DFT results

When GdCuSi (space group P-6m2, No. 187) (element: H) is calculated with DFT (r2SCAN), the mean binding energy of the H that fills it is 0.26 eV. When CaNiAl2 (space group Cmcm, No. 63) (element: H) is calculated with DFT (r2SCAN), the mean binding energy of the H that fills it is 0.34 eV. We ran DFT (r2SCAN) on La2Ni3Rh (space group R-3m) (element: H) and found that its mean binding energy of the H that fills it is 0.27 eV. We ran DFT (r2SCAN) on Gd2MgSn2 (space group P4/mbm, No. 127) (element: H) and found that its mean binding energy of the H that fills it is 0.35 eV. We ran DFT (r2SCAN) on GdScSb (space group P4/nmm, No. 129) (element: H) and found that its mean binding energy of the H that fills it is 0.84 eV. When Ca2Pt2Tl (space group Immm, No. 71) (element: H) is calculated with DFT (r2SCAN), the mean binding energy of the H that fills it is 0.43 eV. We ran DFT (r2SCAN) on LaYCu2Ge2 (space group P-3m1, No. 164) (element: H) and found that its mean binding energy of the H that fills it is 0.32 eV. When U3Rh2HgZn3 (space group P-62m) (element: H) is calculated with DFT (r2SCAN), the mean binding energy of the H that fills it is 0.11 eV. When Heusler Cu2TiIn (element: H) is calculated with DFT (r2SCAN), the mean binding energy of the H that fills it is -0.21 eV. We ran DFT-PBE on Sm2Pt2Cd (space group P4/mbm) (element: H) and found that its mean binding energy of the H that fills it is 0.12 eV. When LuZnIn (space group P-62m) (element: H) is calculated with DFT (r2SCAN), the mean binding energy of the H that fills it is 0.25 eV. When Ca3PdIn3Ga2 (space group P-62m) (element: H) is calculated with DFT (r2SCAN), the mean binding energy of the H that fills it is 0.38 eV. When BaYCu2Ge2 (space group P-3m1) (element: H) is calculated with DFT (r2SCAN), the mean binding energy of the H that fills it is 0.06 eV.